BiSb$_{3}$SeTe$_{5}$ (No. 8); MACE-MPA-0+D3(BJ) (machine-learned potential); lowest q = 0 optical phonon frequency ν$_{opt}$ (minus sign if imaginary): 26.64 cm⁻¹